| crystal | system | theory | remark | reaction energy (electronic) [eV] | ΔG_rxn (200 °C, each gas at 1 bar) [eV] | ΔG_rxn (300 °C, each gas at 1 bar) [eV] | ΔG_rxn (400 °C, each gas at 1 bar) [eV] |
|---|---|---|---|---|---|---|---|
| reaction 3 Al(CH3CH(CH2)CH3)3(g) + Ir(CH2CHCH2)(CO)3(g) → IrAl3(s) + 9 CH3C(CH2)CH3(g) + 3/2 C2H2(g) + 3 CO(g) + 11/2 H2(g) | - | optB88-vdW//rev-vdW-DF2 | this method missed its lab check, putting depositions too far uphill | 9.10 | -2.99 | -5.14 | -7.29 |
| reaction Mo(CH2CHCH2)4(g) + 2 chd(g) → Mo(s) + 2 C6H6(g) + 4 CH3CHCH2(g) | chd: 1,3-cyclohexadiene | r²SCAN+rVV10//rev-vdW-DF2 | this method missed its lab check, putting depositions too far uphill | -2.43 | -5.36 | -5.93 | -6.50 |
| reaction 2 CuAl2(s) + Al(CH3)2Cl(g) → 2/3 Al4C3(s) + 1/3 AlCl3(s) + 2 CuAl(s) + 3 H2(g) | - | rev-vdW-DF2 | this method missed its lab check, putting depositions too far uphill | -0.31 | -1.30 | -1.39 | -1.50 |
| reaction Mo(N(CH3)2)4(g) + 2 SiH3N(CH3)2(g) → MoSi2(s) + 6 CH3NCH2(g) + 6 H2(g) | - | RPBE//rev-vdW-DF2 | this method missed its lab check, putting depositions too far uphill | 3.32 | -3.55 | -4.74 | -5.95 |